[MACE-MPA-0 (machine-learned potential)] ordered Sn0.6Si0.3Ge0.1 (space group R3m), -1% strain applied along the [11-20] axis: total energy per atom referenced to zero strain = 0.443 meV atom⁻¹, σ (uniaxial, tension positive) = -0.486 GPa
[MEAM (force field)] Si7C (space group P-4m2), +0.5% biaxial strain in the (001) plane: total energy per atom referenced to zero strain = 0.483 meV atom⁻¹, average of the two in-plane principal stresses (tension taken as positive) = 0.883 GPa
[MACE-MPA-0 (machine-learned potential)] Sr2Li2CoO2S2 (space group I4/mmm), +0.75% strain applied along the [001] axis (remark: doubtful: it relaxed to a cell whose proportions differ from the given one's by over 8%): total energy per atom referenced to zero strain = 0.254 meV atom⁻¹, σ (uniaxial, tension positive) = 0.665 GPa
[r2SCAN+rVV10] ordered In0.6Ga0.4P0.8As0.2 (space group Imm2), (001) in-plane biaxial strain of -1.5%, no out-of-plane cell relaxation: total energy per atom referenced to zero strain = 5.698 meV atom⁻¹, average of the two in-plane principal stresses (tension taken as positive) = -2.653 GPa
[CHGNet 0.3.0 (machine-learned potential)] VS (space group Pnma), +1% biaxial strain in the (001) plane: total energy per atom referenced to zero strain = 1.696 meV atom⁻¹, average of the two in-plane principal stresses (tension taken as positive) = 1.639 GPa
[GFN1-xTB (tight binding)] 3R-MoSSe (space group R3m), (0001)-plane biaxial strain: +1.5% (remark: doubtful: it relaxed to a cell whose proportions differ from the given one's by over 8%): total energy per atom referenced to zero strain = 4.431 meV atom⁻¹, average of the two in-plane principal stresses (tension taken as positive) = 2.451 GPa
[GFN1-xTB (tight binding)] Pd (space group Fm-3m), +1.6% uniaxial strain along [111]: total energy per atom referenced to zero strain = 0.415 meV atom⁻¹, σ (uniaxial, tension positive) = 0.811 GPa
[r²SCAN] ordered Mg0.5Zn0.5Te (space group Pmc21), (100)-plane biaxial strain: +2.4%: total energy per atom referenced to zero strain = 8.693 meV atom⁻¹, average of the two in-plane principal stresses (tension taken as positive) = 1.846 GPa
[SCC-DFTB (tight binding)] C (space group Fd-3m), +1.5% shear deformation between [110] and [001]: total energy per atom referenced to zero strain = 2.518 meV atom⁻¹, σ_shear = 9.557 GPa
[GGA-PBEsol] velikite (Cu2HgSnS4), uniaxially strained by -2.4% along [100], zero transverse strain: total energy per atom referenced to zero strain = 3.628 meV atom⁻¹, σ (uniaxial, tension positive) = -2.351 GPa
[MACE-MPA-0 (machine-learned potential)] BeZnSe2 (space group R3m), +3% strain applied along the [0001] axis: total energy per atom referenced to zero strain = 6.543 meV atom⁻¹, σ (uniaxial, tension positive) = 3.362 GPa
[optB86b-vdW] CaN2Cl2 (space group C2/m), (001)-plane biaxial strain: +2.4%: total energy per atom referenced to zero strain = 2.630 meV atom⁻¹, average of the two in-plane principal stresses (tension taken as positive) = 0.806 GPa
[GGA-PBEsol] PbHfO3 (space group R3m), -2.25% biaxial strain in the (0001) plane: total energy per atom referenced to zero strain = 13.30 meV atom⁻¹, average of the two in-plane principal stresses (tension taken as positive) = -6.689 GPa
[r2SCAN-L] ZrCoAs (space group F-43m), +1.2% biaxial strain in the (001) plane: total energy per atom referenced to zero strain = 4.062 meV atom⁻¹, average of the two in-plane principal stresses (tension taken as positive) = 3.496 GPa
[rigid-ion Morse (force field)] ZnO (space group P42/mnm), +0.8% strain applied along the [001] axis: total energy per atom referenced to zero strain = 0.242 meV atom⁻¹, σ (uniaxial, tension positive) = 0.790 GPa
[SevenNet-l3i5 (machine-learned potential)] Si5CGe4 (space group R3m), -1% strain applied along the [0001] axis: total energy per atom referenced to zero strain = 0.877 meV atom⁻¹, σ (uniaxial, tension positive) = -1.435 GPa
[r2SCAN+D3(BJ)] 2H-WSe2 (space group P63/mmc), +3.6% shear strain between [11-20] and [0001]: total energy per atom referenced to zero strain = 1.392 meV atom⁻¹, σ_shear = 0.577 GPa
[CHGNet 0.3.0 (machine-learned potential)] PbO2 (space group I4/m), -4.5% uniaxial strain along [110], other dimensions held: total energy per atom referenced to zero strain = 7.193 meV atom⁻¹, σ (uniaxial, tension positive) = -2.801 GPa
[PET-OMat-S (machine-learned potential)] ordered NbAs0.25P0.75 (space group C2), (001)-plane biaxial strain: +1.5%: total energy per atom referenced to zero strain = 8.821 meV atom⁻¹, average of the two in-plane principal stresses (tension taken as positive) = 5.491 GPa
[r²SCAN] CdBe3S3Se (space group Pmm2), +3% uniaxial strain along [100], other dimensions held: total energy per atom referenced to zero strain = 6.956 meV atom⁻¹, σ (uniaxial, tension positive) = 4.123 GPa
[MACE-MPA-0 (machine-learned potential)] Zn5S2Se3 (space group Imm2), -2.4% uniaxial strain along [010]: total energy per atom referenced to zero strain = 3.259 meV atom⁻¹, σ (uniaxial, tension positive) = -1.967 GPa
[r²SCAN] LiSrP (space group P-6m2), (11-20)-plane biaxial strain: +2.4%: total energy per atom referenced to zero strain = 8.292 meV atom⁻¹, average of the two in-plane principal stresses (tension taken as positive) = 2.330 GPa
[r²SCAN] tetragonal BaMoO4, (001)-plane biaxial strain: +0.75%: total energy per atom referenced to zero strain = 0.611 meV atom⁻¹, average of the two in-plane principal stresses (tension taken as positive) = 0.772 GPa
[PET-OMat-S (machine-learned potential)] Ga2SSe2 (space group Imm2), (001) in-plane biaxial strain of +2%, no out-of-plane cell relaxation: total energy per atom referenced to zero strain = 4.717 meV atom⁻¹, average of the two in-plane principal stresses (tension taken as positive) = 1.418 GPa
[r²SCAN] K3ZnF6 (space group P-1), (001)-plane biaxial strain: -3%: total energy per atom referenced to zero strain = 2.823 meV atom⁻¹, average of the two in-plane principal stresses (tension taken as positive) = -1.018 GPa
[PET-OMat-S (machine-learned potential)] ordered ReSTe0.75Se0.25 (space group R3m), (0001)-plane biaxial strain: +0.5%: total energy per atom referenced to zero strain = 0.589 meV atom⁻¹, average of the two in-plane principal stresses (tension taken as positive) = 0.869 GPa
[r²SCAN] tetragonal SrC2 (space group I4/mmm), +2.4% biaxial strain in the (110) plane, other dimensions held: total energy per atom referenced to zero strain = 9.626 meV atom⁻¹, average of the two in-plane principal stresses (tension taken as positive) = 3.208 GPa
[r2SCAN+SOC] SrCuTeF (space group P4/nmm), -2.4% strain applied along the [100] axis: total energy per atom referenced to zero strain = 3.374 meV atom⁻¹, σ (uniaxial, tension positive) = -2.188 GPa
[GFN1-xTB (tight binding)] NaCl-type GaN, +1% strain applied along the [001] axis: total energy per atom referenced to zero strain = 0.607 meV atom⁻¹, σ (uniaxial, tension positive) = 1.752 GPa
[PET-OMat-S (machine-learned potential)] Mg2NF (space group I41/amd), (110)-plane biaxial strain: +1%: total energy per atom referenced to zero strain = 1.645 meV atom⁻¹, average of the two in-plane principal stresses (tension taken as positive) = 2.307 GPa
[r2SCAN+D3(BJ)] BiRhI6 (space group C2), -1.5% strain applied along the [100] axis: total energy per atom referenced to zero strain = 0.662 meV atom⁻¹, σ (uniaxial, tension positive) = -0.368 GPa
[GFN1-xTB (tight binding)] Ga3P2As (space group P3m1), (0001)-plane biaxial strain: +1.5%: total energy per atom referenced to zero strain = 4.251 meV atom⁻¹, average of the two in-plane principal stresses (tension taken as positive) = 1.938 GPa